crystal	space group	system	method	remark	result	observed
Sr2AgAuBi2	P-4m2	-	DFT (r2SCAN)	-	near-Fermi-level density of states (DOS, window half-width ≈ 0.2 eV) 0.056 states/eV per atom	-
V6N	P-31m	same cell size and shape as Mn6N	hybrid DFT (HSE06)	-	near-Fermi-level density of states (DOS, window half-width ≈ 0.2 eV) 0.725 states/eV per atom	-
Ca3CdS4	Pmmm	-	mBJ	-	calculated smallest direct gap 3.490 eV	-
sodium aluminum hexafluoride	I4/mmm	external pressure of 5 GPa	hybrid DFT (HSE06)	-	lattice parameter a 5.852 Å; cell length c 7.664 Å; mass density 2.657 g/cc; average nearest-neighbor distance 1.894 Å; minimum first-shell distance around Na 2.014 Å; d_max from Na to its first coordination shell 2.242 Å	Na3AlF6 (cryolite, P21/c) at ambient pressure: density 2.95 g/cm³
FeCoPtPd	Pmmm	-	MACE-MPA-0 (machine-learned potential)	-	E_f -0.10 eV per atom	-
Fe3Pd2Ni	Imma	+1.6% biaxial strain in the (001) plane	DFT (PBEsol)	-	lattice parameter a 3.713 Å; unit cell dimension b 7.479 Å; cell length c 10.87 Å; mass density 9.664 g/cc; average nearest-neighbor distance 2.529 Å; minimum first-shell distance around Fe 2.484 Å	-
MgCu2TiSe4	I-4	same cell size and shape as MgCu2TiS4	hybrid DFT (HSE06)	-	average nearest-neighbor distance 2.325 Å; average nearest-neighbor distance at the 4-coordinate Se site 2.345 Å	-
W2Rh2CoAl5	P-1	C2/m ordered phase	DFT (r2SCAN)	-	atomic volume 13.8 Å3/atom	-
YLuH2O2S2	Pm	+2.4% biaxial strain in the (001) plane	DSH	-	calculated Eg 4.57 eV	-
TaV2Si6	C222	(001) biaxial strain, ε = +3%	DFT-LDA	-	calculated Eg 0.00 eV	-
Mg3Hg2S4Te	Imm2	-	PET-OMat-S (machine-learned potential)	-	E_f -0.82 eV per atom	-
AgCd2AlTe4	I-42m	-	MACE-MPA-0+D3(BJ) (machine-learned potential)	-	GH 12.11 GPa; Young's modulus (Voigt–Reuss–Hill average) 33.10 GPa; C11 51.18 GPa; C12 36.34 GPa; C13 37.70 GPa; C33 48.47 GPa	-
CsCuF6	R-3	-	DFT (r2SCAN)	-	atomic volume 16.4 Å3/atom	-
TiMoReS6	P3m1	external pressure of 4 GPa	DFT (r2SCAN)	-	near-Fermi-level density of states (DOS, window half-width ≈ 0.2 eV) 0.322 states/eV per atom; spin polarization near EF 56.39 %; maximum site-projected spin moment 0.463 μB	-
Rb2MgMnF6	P4/mmm	(001) biaxial strain, ε = +0.5%	MACE-MPA-0 (machine-learned potential)	not the ground state	strain-induced change in total energy 0.270 meV/atom; average in-plane normal stress (+ tensile, − compressive) 0.562 GPa	-
ordered MgTe0.2Se0.8	Immm	(100) biaxial strain, ε = +1%	GW (G0W0@r2SCAN)	-	calculated Eg 1.94 eV	-